Calculated properties

GdRhP (gadolinium rhodium phosphide) [I41md] / HSE12s / average DOS within approximately ±0.2 eV of the Fermi level: 0.369 states/eV per atom / spin polarisation in the vicinity of the Fermi level: 8.15 % / maximum local spin moment: 7.071 Bohr magnetons